Calculations on iodoethane adsorbed on methylated a-SiO₂ representing SiOCH, with surface densities of 2.8 nm⁻² for Si-CH₃ and 1.4 nm⁻² for OH (1.45 nm² cell) with r2SCAN+rVV10 (remark: one patch of a glass that a learned potential made; the slab may have a lower form) yield a change in the cell's dipole moment on adsorption (positive if its positive end points outward) of -0.20 e Å, a zero-point correction to the adsorption energy of 0.03 eV and a harmonic entropy of adsorption (250 °C, 1 bar) of -162 J/(mol K).